## InTl₃Cs₄I₈ (space group P3̄m1, #164)
PBE results
K0: 12 GPa

## BiSb₃Se₂Te₄ (space group R3m, #160)
MACE-MPA-0+D3(BJ) (machine-learned potential) results
K0: 32 GPa

## Cr6Cu2CN (space group Fm-3m)
MACE-MPA-0 (machine-learned potential) results
K0: 202 GPa

## TlLi₂NaTe₃ (space group P4/mmm, #123)
PBE results
K0: 25 GPa

## ordered Sn₀.₄Ge₀.₆ (space group Cm, #8)
GFN1-xTB (tight binding) results
K0: 64 GPa

## SnZnMgGeO₆ (space group R3, #146)
rigid-ion Morse (force field) results
K0: 161 GPa

## CrW₄ (space group R3̄m, #166)
PET-OMat-S (machine-learned potential) results
K0: 275 GPa

## diamond-cubic Ge (space group Fd-3m)
LDA results
K0: 73 GPa
experimental value: bulk modulus 74.9 GPa (diamond structure, 295 K)